First-principles data

formula, space group, case, functional, remark, result
Na4BaAs2, R-3m, -, HLE16, -, harmonic average of the effective mass of holes over crystal directions 0.967 m_e
hexagonal BiCuInNi3, "P-6m2, No. 187", -, r²SCAN, -, enthalpy of formation 0.20 eV atom⁻¹
Pt3Ni, P4/mmm, +0.8% uniaxial strain along [001], WC, -, calculated bandgap energy 0.00 eV
monoclinic CdMg4Se6Zn, "C2, No. 5", -, HSE, -, calculated bandgap energy 1.42 eV
orthorhombic La2MgN3, "Immm, No. 71", -, HSE, -, volume 16.0 Å^3/atom
monoclinic Ge2HfN8Si3, "Pm, No. 6", -, GGA-PBEsol, -, calculated lowest direct band-gap energy E_dir 2.538 eV
cubic F6MnTc, "Fm-3m, No. 225", "collinear AFM, moments changing sign from one (111) plane to the next", WC, doubtful: it includes the strain energy of another functional's geometry, E − E_FM (FM-initialized reference) 1228 meV per Mn atom
orthorhombic Mo13V3, "Amm2, No. 38", -, mBEEF, -, DOS within ~0.4 eV of E_F 0.548 states/eV per atom
orthorhombic Al2NbO8Ta, "Pnc2, No. 30", under an applied pressure of 12 GPa, r²SCAN, -, calculated lowest direct band-gap energy E_dir 3.638 eV
rhombohedral Ag3Bi2Cu2Ni, "R3m, No. 160", -, GGA-PBEsol, -, volume 17.4 Å^3/atom
hexagonal CInOY, "P6_3mc, No. 186", -, GGA-PBEsol, -, harmonic average of the effective mass of holes over crystal directions 0.505 m_e; median photon energy hν for optical transitions 4.487 eV
hexagonal BGaV2, "P6_3/mmc, No. 194", -, BEEF-vdW, -, DOS within ~0.2 eV of E_F 0.386 states/eV per atom
Sc2Se, P-3m1, -, vdW-DF3-opt1, -, DOS within ~0.2 eV of E_F 1.013 states/eV per atom
orthorhombic dicobalt carbide (Co2C), "Pbcn, No. 60", in the Co2N lattice, HSEsol, -, calculated bandgap energy 0.00 eV
C5H4As2O3Se2, P-1, at 2 GPa, DD-RSH-CAM, -, calculated lowest direct band-gap energy E_dir 3.054 eV
cubic BaF6RbRh, "F-43m, No. 216", -, WC, -, effective mass of electrons 2.01 m_e
Co6NiTa2Si2, P3m1, -, r²SCAN, -, enthalpy of formation -0.11 eV atom⁻¹
Ga3AlTeSe3, P3m1, +1.5% biaxial strain in the (0001) plane, CHGNet 0.3.0+D3(BJ) (machine-learned potential), -, energy relative to the unstrained structure 2.914 meV atom⁻¹; ⟨σ_∥⟩ (tension positive) 1.016 GPa
trigonal NbPt3S3Se5, "P3m1, No. 156", +2.25% axial strain in the [0001] direction, HSE06+D3(BJ), -, DOS within ~0.4 eV of E_F 0.231 states/eV per atom
hexagonal AgAl2AuO4, "P-6m2, No. 187", -, ωB97X, -, calculated lowest direct band-gap energy E_dir 6.912 eV
W5Mo, P4/mmm, -, GGA-PBEsol, -, DOS within ~0.2 eV of E_F 0.496 states/eV per atom
orthorhombic Co4Fe2GeSi3, "Pmm2, No. 25", +2% axial strain in the [001] direction, r²SCAN, -, DOS within ~0.2 eV of E_F 0.594 states/eV per atom; DOS spin polarization near E_F -27.10 %; maximum local spin moment 2.573 μ_B
orthorhombic Ag2GaInSr12, "Cmmm, No. 65", -, r²SCAN, -, volumetric mass density 3.519 g/cm³; mean nearest-neighbour (NN) spacing 3.549 angstrom; cell length a 8.061 angstrom; b-axis lattice constant 21.07 angstrom; lattice parameter c 8.065 angstrom; mean bond length between the Ga site and its 8 nearest neighbours 3.375 angstrom
face-centered cubic Rn, -, -, HLE16, -, onset energy of strong light absorption (abs. coeff. 10/μm) 7.943 eV; reflectance (589 nm) 3.113 %; optical constant n at 589 nm 1.429; 589 nm extinction coefficient 0.000; optical constant n at 193 nm 1.601; 193 nm extinction coefficient 0.000
monoclinic Cd3KLiO4, "Cm, No. 8", -, MACE-MPA-0+D3(BJ) (machine-learned potential), -, enthalpy of formation -1.39 eV atom⁻¹
Hf3BN2, Immm, -, GGA-PBEsol, -, DOS within ~0.2 eV of E_F 0.236 states/eV per atom; G_VRH 179.3 GPa; VRH Young's modulus 434.0 GPa; polycrystalline Poisson's ratio ν (Hill average) 0.210; aggregate compressional wave velocity V_P 6.087 km/s; polycrystalline transverse sound velocity 3.688 km/s
SrCoPdO6, P312, on the lattice of SrRhPdO6, GGA-PBEsol, -, net spin moment 0.33 μ_B/atom
rhombohedral F2ILa, "R-3m, No. 166", (0001) in-plane biaxial strain of +1.5%, HSE06+D3, -, volume 22.7 Å^3/atom
C5H5NO3, Pnma, at 2 GPa, r²SCAN+D3(BJ), without LO-TO splitting, maximum zone-center phonon frequency (no LO-TO splitting) 3229 1/cm
tetragonal Ge2Ni2Y, "P4/nmm, No. 129", -, HSE, -, calculated bandgap energy 0.00 eV
Cd8SSe7, P3m1, -, r²SCAN, -, cell length a 4.321 angstrom; lattice parameter c 28.19 angstrom; volumetric mass density 5.408 g/cm³; mean nearest-neighbour (NN) spacing 2.635 angstrom
Co5NiCu4, P3m1, -, HSEsol, -, net spin moment 1.01 μ_B/atom